{"formula": "ordered Ta₀.₅Nb₀.₅AsO₅", "sg": "Pm", "xc": "PBEsol+U", "computed smallest direct gap [eV]": 1.081}
{"formula": "Ba2InNbO6", "sg": "P4/mmm", "case": "+1% biaxial strain in the (001) plane", "xc": "GGA-PBEsol", "computed smallest direct gap [eV]": 1.411}
{"formula": "cubic Laves phase CaPd₂", "xc": "SevenNet-l3i5 (machine-learned potential)", "volume [Å³ per atom]": 19.4}
{"formula": "ordered Hf₀.₂₅Zr₀.₅Ti₀.₂₅O₂", "sg": "Pm", "case": "-1% uniaxial deformation along [001]", "xc": "GGA-PBEsol", "computed band gap [eV]": 3.36}
{"formula": "RuCoMnNi", "sg": "Pmmm", "case": "in the unit cell of RuCoPdNi", "xc": "r²SCAN", "density of states within about 0.2 eV of the Fermi level [states/eV per atom]": 0.800, "mean Fermi velocity [10⁵ m/s]": 3.380, "spin polarisation near the Fermi level [%]": -44.21, "largest spin moment on one atom [μB]": 3.883}
{"formula": "CuO", "sg": "P4/nmm", "xc": "LDA+U", "density of states within about 0.2 eV of the Fermi level [states/eV per atom]": 0.456, "mean Fermi velocity [10⁵ m/s]": 5.186}
{"formula": "VNi₂AlO₆", "sg": "R3", "xc": "MACE-MPA-0 (machine-learned potential)", "shear modulus (Hill average) [GPa]": 82.51, "Young's modulus (Hill average) [GPa]": 216.7, "elastic constant C11 [GPa]": 331.2, "elastic constant C12 [GPa]": 154.8, "elastic constant C13 [GPa]": 124.2, "elastic constant C33 [GPa]": 283.2}
{"formula": "Al₃NPAs", "sg": "P3m1", "xc": "r²SCAN", "shear modulus (Hill average) [GPa]": 45.76, "Young's modulus (Hill average) [GPa]": 119.1, "elastic constant C11 [GPa]": 152.8, "elastic constant C12 [GPa]": 76.63, "elastic constant C13 [GPa]": 53.59, "elastic constant C33 [GPa]": 234.0}
{"formula": "Al₂O₃", "sg": "R3̄", "case": "(0001) in-plane biaxial strain of -4.5%", "xc": "mBJ", "remark": "doubtful", "hole mass (harmonic mean over directions) [m_e]": 1.574}
{"formula": "SrNiSnH", "sg": "P4/nmm", "case": "+2.4% biaxial (100) strain at constant perpendicular cell length", "xc": "LDA", "density of states within about 0.2 eV of the Fermi level [states/eV per atom]": 0.352, "energy relative to the unstrained cell [meV/atom]": 7.130, "mean in-plane stress, positive in tension [GPa]": 2.619}
{"formula": "ordered Ge₀.₅Si₀.₅O₂", "sg": "C222₁", "case": "-1% uniaxial deformation along [001]", "xc": "GGA-PBEsol", "volume [Å³ per atom]": 14.5}
{"formula": "Fe₂CoNi", "sg": "P4/mmm", "case": "(001) in-plane biaxial strain of -0.5%", "xc": "GGA-PBEsol", "density of states within about 0.2 eV of the Fermi level [states/eV per atom]": 1.238, "spin polarisation near the Fermi level [%]": -73.61, "largest spin moment on one atom [μB]": 2.802}